Calculated properties

Formula & Symmetry & System & Functional & Strain energy [meV per atom] & Shear stress τ [GPa] \\
\hline
tetragonal rutile SnO2 & - & [001]–[100] shear strain: +1.2% & GGA-PBEsol & 0.490 & 1.069 \\
KO3Cl & #62 & [001]–[100] shear strain: +4.5% & GGA-PBE & 0.744 & 0.279 \\